{"formula": "F2Sr", "sg": "P6_3mc", "xc": "DFT-r2SCAN", "density [g/cm³]": 4.39, "energy above competing phases [meV/atom]": 108, "cohesive energy [eV/atom]": 5.32, "measured": "F2Sr (Fm-3m): density = 4.24 g/cm³ (theoretical full density), cohesive energy = 5.3 eV per atom"}
{"formula": "As3Au3CuNb", "sg": "Cm", "xc": "r2SCAN+rVV10", "density [g/cm³]": 11.32, "energy above competing phases [meV/atom]": 50, "cohesive energy [eV/atom]": 4.15, "states at Fermi level [per eV per atom]": 0.18}
{"formula": "N4TaTbTi", "sg": "P2_1/c", "xc": "DFT-r2SCAN", "density [g/cm³]": 9.12, "energy above competing phases [meV/atom]": 9}
{"formula": "Cr2Se6ZnZr", "sg": "Pmc2_1", "xc": "r2SCAN+rVV10", "density [g/cm³]": 5.50, "energy above competing phases [meV/atom]": 13, "cohesive energy [eV/atom]": 4.20}
{"formula": "Tl2Hg3PoTe3", "sg": "P-1", "xc": "r2SCAN+rVV10", "density [g/cm³]": 9.05, "energy above competing phases [meV/atom]": 1, "cohesive energy [eV/atom]": 2.09}
{"formula": "Fe6P2Si", "sg": "P-6", "xc": "DFT-r2SCAN", "density [g/cm³]": 7.01, "energy above competing phases [meV/atom]": 44, "cohesive energy [eV/atom]": 4.64, "states at Fermi level [per eV per atom]": 0.59}
{"formula": "As2Te3", "sg": "I2_13", "xc": "DFT-r2SCAN", "density [g/cm³]": 3.09, "energy above competing phases [meV/atom]": 116, "cohesive energy [eV/atom]": 2.39, "measured": "As2Te3 (C2/m): cohesive energy = 2.64 eV per atom (heats of formation); As2Te3 (monoclinic, C2/m): density = 6.25 g/cm³"}
{"formula": "F6LaMn", "sg": "Cmcm", "xc": "r2SCAN+U", "density [g/cm³]": 4.52, "energy above competing phases [meV/atom]": 68}
{"formula": "Sn5C", "sg": "Pmma", "xc": "DFT-r2SCAN", "density [g/cm³]": 5.42, "energy above competing phases [meV/atom]": 84, "cohesive energy [eV/atom]": 3.90, "states at Fermi level [per eV per atom]": 0.15}
{"formula": "CoMoP5Pd3", "sg": "Pnma", "xc": "r2SCAN+rVV10", "density [g/cm³]": 7.14, "energy above competing phases [meV/atom]": 159, "cohesive energy [eV/atom]": 4.61, "states at Fermi level [per eV per atom]": 0.39}
{"formula": "TiNbCrMnNi", "sg": "P1", "xc": "DFT-r2SCAN", "density [g/cm³]": 7.08, "energy above competing phases [meV/atom]": 72, "cohesive energy [eV/atom]": 4.60, "states at Fermi level [per eV per atom]": 0.78}
{"formula": "NaTa3O5F", "sg": "Immm", "xc": "DFT-r2SCAN", "density [g/cm³]": 9.33, "energy above competing phases [meV/atom]": 66, "cohesive energy [eV/atom]": 6.75, "states at Fermi level [per eV per atom]": 0.21}
{"formula": "Hf3Te5", "sg": "P-1", "xc": "r2SCAN+rVV10", "density [g/cm³]": 8.49, "energy above competing phases [meV/atom]": 4, "cohesive energy [eV/atom]": 5.01, "states at Fermi level [per eV per atom]": 0.36}
{"formula": "AgBiCa", "sg": "Pnma", "xc": "r2SCAN+rVV10", "density [g/cm³]": 7.56, "energy above competing phases [meV/atom]": 9, "cohesive energy [eV/atom]": 3.28, "states at Fermi level [per eV per atom]": 0.00}
{"formula": "defect stannite In2Se4Zn", "xc": "r2SCAN+rVV10", "density [g/cm³]": 5.39, "cohesive energy [eV/atom]": 3.28, "measured": "In2Se4Zn (defect chalcopyrite, I-4): density = 5.44 g/cm³"}
{"formula": "Pd4Zn3", "sg": "R-3", "xc": "DFT-r2SCAN", "density [g/cm³]": 10.44, "energy above competing phases [meV/atom]": 13, "cohesive energy [eV/atom]": 3.50, "states at Fermi level [per eV per atom]": 0.39}
{"formula": "Ca3Hf3O14PaTa", "sg": "R-3m", "xc": "DFT-r2SCAN", "density [g/cm³]": 7.42, "energy above competing phases [meV/atom]": 10, "cohesive energy [eV/atom]": 7.25}
{"formula": "Ga2Mo4Ti", "sg": "Pmmm", "xc": "DFT-r2SCAN", "density [g/cm³]": 8.93, "energy above competing phases [meV/atom]": 19, "cohesive energy [eV/atom]": 4.96, "states at Fermi level [per eV per atom]": 0.43}
{"formula": "CrGa2ScSe6", "sg": "Cm", "xc": "r2SCAN+rVV10", "density [g/cm³]": 4.98, "energy above competing phases [meV/atom]": 15, "cohesive energy [eV/atom]": 4.07}
{"formula": "NOSbTh2", "sg": "P3m1", "xc": "r2SCAN+rVV10", "density [g/cm³]": 9.54, "energy above competing phases [meV/atom]": 145, "cohesive energy [eV/atom]": 6.98, "measured": "NOSbTh2 ((Na0.25Bi0.75)2O2Cl type, I4/mmm): density = 9.76 g/cm³ (oxygen saturated, X-ray density)"}
{"formula": "LiLa3HfTiO9", "sg": "P-1", "xc": "DFT-r2SCAN", "density [g/cm³]": 6.87, "energy above competing phases [meV/atom]": 11, "cohesive energy [eV/atom]": 6.90}
{"formula": "G-phase Co16Si7Ti6", "xc": "DFT-r2SCAN", "density [g/cm³]": 6.97, "energy above competing phases [meV/atom]": 69, "cohesive energy [eV/atom]": 5.24, "states at Fermi level [per eV per atom]": 0.51}
{"formula": "Bi3Po2SbTe4", "sg": "R-3m", "xc": "r2SCAN+rVV10", "density [g/cm³]": 7.91, "energy above competing phases [meV/atom]": 24, "cohesive energy [eV/atom]": 2.71}
{"formula": "LaNbS4", "sg": "Pc", "xc": "r2SCAN+rVV10", "density [g/cm³]": 4.88, "energy above competing phases [meV/atom]": 107, "cohesive energy [eV/atom]": 5.48}
{"formula": "BiGa2O5", "sg": "Pmc2_1", "xc": "r2SCAN+rVV10", "density [g/cm³]": 7.76, "energy above competing phases [meV/atom]": 64, "cohesive energy [eV/atom]": 4.58, "states at Fermi level [per eV per atom]": 0.04}
{"formula": "GeSc2Se5", "sg": "P-1", "xc": "DFT-r2SCAN", "density [g/cm³]": 4.43, "energy above competing phases [meV/atom]": 17, "cohesive energy [eV/atom]": 4.40}
{"formula": "NiSe5Y2Zn", "sg": "Cm", "xc": "r2SCAN+rVV10", "density [g/cm³]": 5.12, "energy above competing phases [meV/atom]": 65, "cohesive energy [eV/atom]": 4.62, "states at Fermi level [per eV per atom]": 0.06}
{"formula": "BaCrMnO6", "sg": "Pmc2_1", "xc": "r2SCAN+U", "density [g/cm³]": 4.45, "energy above competing phases [meV/atom]": 37}
{"formula": "AlBiSn2", "sg": "P3m1", "xc": "r2SCAN+rVV10", "density [g/cm³]": 5.88, "energy above competing phases [meV/atom]": 20, "cohesive energy [eV/atom]": 3.29, "states at Fermi level [per eV per atom]": 0.04}
{"formula": "AsInMnO5", "sg": "P2_1/c", "xc": "r2SCAN+U+rVV10", "density [g/cm³]": 5.34, "energy above competing phases [meV/atom]": 7}
{"formula": "rhombohedral GeTe", "xc": "vdW-DF-cx", "density [g/cm³]": 6.25, "energy above competing phases [meV/atom]": -42, "measured": "density = 6.14 g/cm³"}
{"formula": "AlO4Os", "sg": "P2_1/c", "xc": "DFT-r2SCAN", "density [g/cm³]": 8.02, "energy above competing phases [meV/atom]": -10, "cohesive energy [eV/atom]": 5.87}